Calculated properties

We ran PET-MAD-S 1.6 (machine-learned potential) on B2 RuAl [Pm-3m] (+2.4% uniaxial strain along [110]) (remark: without LO-TO splitting) and found that its highest zone-center phonon is 332 cm⁻¹.

When FeCoB [Ima2] is calculated with MACE-MPA-0 (machine-learned potential) (remark: without LO-TO splitting), the highest zone-center phonon is 510 cm⁻¹.